| Formula | Symmetry | Case | Theory | Remark | Result |
|---|---|---|---|---|---|
| α-quartz SiO2 | P3221 | vacancy of Si next to interstitial H, net spin 1 μB at charge 0 and 0 μB at charge -1, in a metastable form at charge 0 and -1 | r2SCAN + one-dimensional multiphonon theory with HSE06 coupling | from an extrapolated curve; other routes probably dominate; such values missed their lab check badly, and real capture can be far faster | direct MPE hole capture cross section at 300 K (initial charge -1) 4.7e-16 cm² |
| rearranged form of fluorinated α-Al2O3(1-102), with terminal F and bridging F, after replacing 0.8 O per nm² by 2 F each | - | reaction O(surface) + 2 HF(g) → 2 F(surface) + H2O(g), surface unit cell of 1.22 nm² | (RPA+rSE)@PBEsol//r2SCAN+rVV10 | not checked against measurements; a rebuilt layer, which a real surface needn't reach | coverage-averaged reaction energy, 0 → this coverage -2.04 eV |
| ZrC | No. 225 | interstitial molybdenum atom | PBEsol on r2SCAN geometries | not checked against measurements | heat of solution of Mo from bulk molybdenum 8.69 eV |
| monoclinic ZrO2 | No. 14 | magnesium substituting for zirconium, net spin moment: 1 μB for charge +1, 0 μB for charge 0 | DFT-r2SCAN | the same atoms are lower as another defect | mass-weighted atomic displacement between the relaxed +1 and 0 charge states 2.40 amu^½ Å; maximum displacement of any atom between the q = +1 and q = 0 geometries 0.22 Å |
| near-interface hydrogen interstitial in a-HfO2/ML-MoS2 | - | 0.5 Å inside a-HfO2 from interface 2, coordinated by 1 O (q = +1) or 1 S (q = -1) | HSE06+D3(BJ) | one site in one model; shallow levels aren't counted | charge state stable throughout the bandgap of single-layer MoS2 1 e |
| a shorted capacitor of polar (Pca21) ZrO2 (001) between Mo(110) electrodes | - | 8 cation planes thick, bcc Mo strained to fit the film, abrupt single-domain model, polarization counted from cubic fluorite, with 1/2 N added for each outermost cation at its top interface, at the bottom electrode | PBEsol on r2SCAN+rVV10 geometries | the same calculation in r2SCAN+rVV10 missed its lab check; includes any change in the interface's bonding | ΔΦB for electrons (P away from electrode − P toward electrode) -0.08 eV |
| reaction Mo(PhMe)2(g) + 20/3 (CH3)2NNH2(g) → Mo(s) + 20/3 CH3NCH2(g) + 20/3 HCN(g) + 22/3 CH4(g) | - | - | r2SCAN+rVV10//rev-vdW-DF2 | this method missed its lab check, putting depositions too far uphill | reaction energy (electronic) 5.08 eV; reaction Gibbs energy at 200 °C with all gaseous species at partial pressures of 1 bar -6.56 eV; reaction Gibbs energy at 300 °C with all gaseous species at partial pressures of 1 bar -8.66 eV; reaction Gibbs energy at 400 °C with all gaseous species at partial pressures of 1 bar -10.76 eV |
| monoclinic HfO2 | P21/c | Zr on Hf's site next to interstitial Cu, in its lowest form at each charge | DFT-HSE06 | not checked against measurements | E(2+/+) - E_VBM 2.45 eV; dε(+2/+1)/dP, referenced to the VBM -5 meV/GPa; ∂(E_CBM − ε(+2/+1))/∂P 6 meV/GPa |